| crystal | symmetry | case | functional | remark | result | experimental value |
|---|---|---|---|---|---|---|
| B20 NiSi | P213 | (001) surface, 4.5 Å film | r²SCAN | - | work function 4.8 eV | NiSi (Pnma): work function = 4.82 eV |
| MgZn | P6₃/mmc | aluminum-on-zinc substitution, 16.7% Al | GGA-PBEsol | - | mean density of states in a window of roughly ±0.4 eV centred on E_F 0.353 states/eV per atom | - |
| Al | Fm-3m | (110) surface, 8.5 Å film | EAM (force field) | - | specific surface energy 1.0 J/m² | Al (Fm-3m): mean surface energy = 1.14 J/m² (at 23-32% of melting temperature, possibly oxidized surface, void annealing) |
| IrPd₂NiGe₂ (001) | P4̄m2 | 19.3 Å film | GGA-PBE | - | specific surface energy 1.2 J/m² | - |
| Ga₃AlP₄ | I4̄2m | - | GGA-PBE | - | computed band gap 1.6 eV | - |
| Mg₃ZnF₈ | C2/m | sodium-on-magnesium substitution (site 2 of 2), 16.7% Na | GGA-PBEsol | - | total spin moment per cell 1 Bohr magnetons; max. atomic spin moment m_s 0.205 Bohr magnetons | - |
| ThAu₂Al₂ | Cmme | - | AM05 | - | mean density of states in a window of roughly ±0.4 eV centred on E_F 0.421 states/eV per atom | - |
| Ti3SnSi4S16 | I-4m2 | - | LDA | doubtful: the cell and its end members may not have kept one structure | SnSiS₄–TiSiS₄ mixing energy (P4̄m2 endmembers as reference) 3.943 meV/atom | - |
| Ca2WN2 | C2/m | (010) surface, 10.3 Å film | PET-MAD-S 1.6 (machine-learned potential) | - | specific surface energy 1.0 J/m² | - |
| MnSnGe (100) | P4/nmm | 10.8 Å film | LDA | not the ground state | mean density of states in a window of roughly ±0.2 eV centred on E_F 0.991 states/eV per atom; spin polarisation of the electronic states near the Fermi level -23.66 %; max. atomic spin moment m_s 2.586 Bohr magnetons | - |
| LuRuS₂ (112̄0) | R3̄m | 3.9 Å film | PET-OMat-S (machine-learned potential) | - | specific surface energy 0.7 J/m² | - |
| AuCu3Sn4 | P-3m1 | (10-10) surface, 11.0 Å film | MACE-MPA-0 (machine-learned potential) | - | specific surface energy 0.6 J/m² | - |